DFT results

[r²SCAN] B3 Ga2 P5 in Imm2, no. 44, -2.4% uniaxial strain parallel to [001]: directionally averaged hole effective mass (harmonic mean) = 0.272 m0
[GGA-PBEsol] Cd1 Cu2 Se4 Si1 in I-4, no. 82, +1% uniaxial strain parallel to [001]: directionally averaged hole effective mass (harmonic mean) = 0.154 m0, energy difference ΔE with respect to the unstrained lattice = 0.279 meV atom⁻¹, stress along the uniaxial loading direction (positive for tension) = 0.431 GPa
[LDA] BaSnZr2O6 in Pmm2, -3.6% biaxial strain in the (010) plane (remark: doubtful): directionally averaged hole effective mass (harmonic mean) = 1.230 m0
[GGA-PBEsol] lithium oxide (Li2O) in Pn-3m, no. 224: directionally averaged hole effective mass (harmonic mean) = 2.101 m0
[LDA] Br1 Mo1 Te4 in P-1, no. 2, at a pressure of 4 GPa: directionally averaged hole effective mass (harmonic mean) = 0.555 m0
[GGA-PBE] Bi1 Br1 Cl5 Cs2 In1 in I4mm, no. 107, -2.25% uniaxial strain parallel to [001]: directionally averaged hole effective mass (harmonic mean) = 0.155 m0, energy difference ΔE with respect to the unstrained lattice = 2.011 meV atom⁻¹, stress along the uniaxial loading direction (positive for tension) = -0.703 GPa
[GGA-PBE] K2 Nb1 O6 Ta1 in P4mm, no. 99, -0.75% uniaxial strain parallel to [100] (remark: doubtful): directionally averaged hole effective mass (harmonic mean) = 1.528 m0
[GGA-PBE] Bi2 O8 W1 Zr1 in C2, no. 5: directionally averaged hole effective mass (harmonic mean) = 0.699 m0
[GGA-PBE] Mg1 O6 Sn5 in Pm, no. 6: directionally averaged hole effective mass (harmonic mean) = 0.832 m0
[LDA] Cl6 Mn1 Pb1 in R3, no. 146: directionally averaged hole effective mass (harmonic mean) = 2.652 m0, highest spin magnetic moment among all atomic sites = 2.723 μ_B
[GGA-PBE] Ge1 O4 Ti1 in P-421m, no. 113: directionally averaged hole effective mass (harmonic mean) = 1.773 m0
[PW91] Al1 Lu1 O6 Sc2 in R3, no. 146: directionally averaged hole effective mass (harmonic mean) = 1.983 m0
[GGA-PBE] ordered Mg0.6Zn0.4O in I4/mmm, no. 139: directionally averaged hole effective mass (harmonic mean) = 0.895 m0
[GGA-PBE] hexagonal boron nitride, -0.8% uniaxial strain parallel to [11-20] (remark: doubtful: the cell may not be fully relaxed): directionally averaged hole effective mass (harmonic mean) = 0.942 m0
[PBEsol+D3] Ba1 Cl1 F1 in P4/nmm, no. 129, (100)-plane biaxial strain: -1.5%: directionally averaged hole effective mass (harmonic mean) = 1.342 m0, energy difference ΔE with respect to the unstrained lattice = 3.382 meV atom⁻¹, mean in-plane stress σ∥ (positive = tensile) = -1.338 GPa
[mBJ] lanthanum scandate (LaScO3) in P3m1, no. 156, at a pressure of 8 GPa (remark: doubtful): directionally averaged hole effective mass (harmonic mean) = 2.551 m0